First-principles data

Task: estimate the r²SCAN result for an O atom (bonded to 1 In, 1 Ga and 1 Zn at 1.83 to 2.13 Å) in low-density amorphous InGaZnO4 (5.53 g/cm³) (non-defective cell, melt-quench realization 2) (remark: such values missed their lab check; a learned potential made the glass).
Answer: electric quadrupole coupling constant C_Q of the O-17 nucleus 4.85 MHz and EFG asymmetry parameter η 0.42

Task: estimate the LAK on r2SCAN geometries result for an O atom (bonded to 2 Ga and 1 Zn; 2.89 Å from the defect) at an O vacancy holding one H (charge +1; as H on metal; the missing O was bonded to 1 In, 1 Ga and 2 Zn; nearest metals Ga at 1.8 Å, Zn at 1.9 Å, In at 2.4 Å, Zn at 2.6 Å and Ga at 3.6 Å) in non-crystalline In–Ga–Zn oxide with [In]:[Ga]:[Zn] = 1:3:2 (remark: such values missed their lab check; a learned potential made the glass).
Answer: electric quadrupole coupling constant C_Q of the O-17 nucleus 4.94 MHz